DFT results

VMo4AlC4 in P3m1 / r2SCAN / formation energy from the elements -0.15 eV atom⁻¹
MnSnCl4 in Fdd2 / r2SCAN+U+rVV10 / formation energy from the elements -1.33 eV atom⁻¹
Fe$_{2}$P$_{2}$O$_{7}$ (ferrous pyrophosphate) in P2$_{1}$/c / r2SCAN+U / formation energy from the elements -2.18 eV atom⁻¹
intermetallic LuPb$_{2}$ in Cmcm, spin polarisation off / r2SCAN / formation energy from the elements -0.35 eV atom⁻¹
BiMg$_{2}$AlO$_{6}$ (bismuth magnesium aluminum oxide) in R3 / r2SCAN / formation energy from the elements -2.34 eV atom⁻¹
intermetallic NiZn$_{2}$ in P4/mmm / r2SCAN / formation energy from the elements -0.18 eV atom⁻¹
HgO in P42/ncm / rev-vdW-DF2 / formation energy from the elements -0.36 eV atom⁻¹ [observed: HgO (Pnma): formation enthalpy = -90.79 kJ/mol (298 K)]
BiTaO4 in I41/a / r2SCANh / formation energy from the elements -2.34 eV atom⁻¹